Simulation summary

Within r2SCAN, La1 Nb1 O6 Pb2 (space group C2/m, no. 12) is found to have a V/N of 16 Å^3/atom.
Within PBEsol, C1 Ga4 O4 (space group Cmc2₁, no. 36) (at the lattice parameters of Al₄CO₄) is found to have an electron effective mass of 0.30 m_0.
Mg2Cd2S3Se (space group P4/mmm) was studied in MACE-MPA-0 (machine-learned potential), where its formation enthalpy equals -0.9 eV per atom.
Nb1 Re4 W2 (space group I4mm, no. 107) was studied in LDA, where its average DOS within approximately ±0.2 eV of the Fermi level equals 0.865 states/eV per atom.
Within r2SCAN+D3(BJ), C₁₈H₁₂N₆NiS₄ (space group P-1, no. 2) (under an applied pressure of 2 GPa) is found to have a lowest Γ-point phonon frequency excluding acoustic modes (imaginary reported as negative) of 52.49 cm^-1.
Within MS1, Co4 Ga1 Ni3 (space group I4/mmm, no. 139) is found to have a magnetization M of 1.1 μB per atom.
Within WC, Al1 C1 Nb1 Ti1 (space group P-3m1, no. 164) (P-3m1 ordered phase, 0% dissimilar pairs) is found to have an average DOS within approximately ±0.4 eV of the Fermi level of 0.353 states/eV per atom.
Cl3 H4 N1 Sn1 (space group R3, no. 146) was studied in LAK, where its hole conductivity effective mass (directional harmonic mean) equals 0.489 m_0.
Within PBEsol, Fe4 Ni1 Pt1 (space group Cmmm, no. 65) (+1.6% biaxial strain parallel to (001)) is found to have an average DOS within approximately ±0.2 eV of the Fermi level of 0.940 states/eV per atom, a spin polarisation in the vicinity of the Fermi level of -16.68 %, a maximum site-projected spin moment of 2.587 μ_B, an E_strained − E_unstrained of 2.056 meV atom⁻¹ and an average of the two in-plane principal stresses (tension taken as positive) of 1.951 GPa.
Within PBEsol+SOC, Fe2Pt (space group P-3m1) is found to have a magnetization M of 2.0 μB per atom.
Within r2SCAN, ordered CaSe₀.₂₅Te₀.₇₅ (space group Cmmm, no. 65) is found to have a lowest Γ-point phonon frequency excluding acoustic modes (imaginary reported as negative) of 62.83 cm^-1.
Within LAK, Pb2ZnSnTe4 (space group P4/mmm) (at 1.5 GPa) is found to have an average DOS within approximately ±0.2 eV of the Fermi level of 0.138 states/eV per atom.
Within HSE06, Co2 Sc1 (space group Fd-3m, no. 227) is found to have an average DOS within approximately ±0.2 eV of the Fermi level of 0.313 states/eV per atom, a spin polarisation in the vicinity of the Fermi level of -27.98 % and a maximum site-projected spin moment of 1.515 μ_B.
Within AK13, Ba3 O9 Ti2 Zr1 (space group Amm2, no. 38) (-0.5% biaxial strain parallel to (001)) is found to have a calculated band gap of 2.6 eV.
Within PBEsol, CsRbBa2P2 (space group P-4m2) is found to have an elastic tensor component C13 of 13.22 GPa, an elastic tensor component C33 of 43.40 GPa, an elastic tensor component C44 of 4.22 GPa, a Voigt-Reuss-Hill Poisson ratio ν_VRH of 0.355, a polycrystalline P-wave velocity of 2.891 km s⁻¹ and a transverse acoustic velocity v_T in polycrystalline form of 1.369 km s⁻¹.
Within r2SCAN, 211 MAX phase Nb₂AlC ([1-100], [11-20] shear strain component = +2.4%) is found to have an average DOS within approximately ±0.2 eV of the Fermi level of 0.370 states/eV per atom, an E_strained − E_unstrained of 3.069 meV atom⁻¹ and a shearing stress of 2.610 GPa.